{"formula": "tetragonal CaMg4Ag2", "sg": "P42/mnm, no. 136", "xc": "PET-OMAD-S (machine-learned potential)", "c44 [GPa]": 26.24, "VRH Poisson's ratio": 0.316, "isotropic aggregate VP [km/s]": 4.283, "transverse sound velocity vt of the polycrystalline aggregate [km/s]": 2.223, "Debye temperature (elastic) [K]": 262.9}
{"formula": "tetragonal Pt4NiAu", "sg": "P4/mmm, no. 123", "xc": "PET-OMat-S (machine-learned potential)", "c44 [GPa]": 63.10, "VRH Poisson's ratio": 0.383, "isotropic aggregate VP [km/s]": 3.859, "transverse sound velocity vt of the polycrystalline aggregate [km/s]": 1.680, "Debye temperature (elastic) [K]": 228.1}
{"formula": "tetragonal CaRuCoAs2", "sg": "I-4m2, no. 119", "xc": "MACE-MPA-0 (machine-learned potential)", "c44 [GPa]": 16.65, "VRH Poisson's ratio": 0.307, "isotropic aggregate VP [km/s]": 3.987, "transverse sound velocity vt of the polycrystalline aggregate [km/s]": 2.102, "Debye temperature (elastic) [K]": 268.6}
{"formula": "3R-WS2", "xc": "r2SCAN+D3(BJ)", "c44 [GPa]": 16.74, "VRH Poisson's ratio": 0.217}